compound; case; functional; remark; result
single Cu adatom on the Pd(111) surface; -; RPBE; "the same calculation in r2SCAN+rVV10 missed its lab check on barriers; the slab's magnetism may be an artefact"; activation energy for adatom hopping along the easiest direction 0.107 eV
added oxygen atom in amorphous Ti35Si22N43; average over simulation cells, zero-point energy not included; DFT-r2SCAN; "not checked against measurements; a site's energy may be too low, if the glass itself settled; a most stable site has a host atom moved to another place, and a lower one may have been missed; for H in metallic glasses such barriers are mostly above the measured ones; a learned potential made the glass"; energy barrier to diffusion E_diff 2.15 eV
the gas-phase reaction AgCl(C2H4) → AgCl + C2H4; -; r²SCAN-D4//PBE0-D3(BJ); not checked against measurements; enthalpy of bond dissociation at 298 K 130.9 kJ mol⁻¹
SiFI3 adsorbed on Si-terminated PtSi(011) (axes b < a < c); -; detailed balance with unit sticking on r²SCAN+rVV10//rev-vdW-DF2; "the same calculation in rev-vdW-DF2 missed its lab check on binding energies; a pose with a barely broken bond is lower; some starts fell apart, so it may be short-lived"; "log10 of the desorption rate constant in s⁻¹ at 200 °C 10.6; log10 of the desorption rate constant in s⁻¹ at 300 °C 11.7; log10 of the desorption rate constant in s⁻¹ at 400 °C 12.4"